DFT results

At the AM05 level, Na2GeClBr3 (Immm) shows a formation energy per atom of -1.11 eV per atom.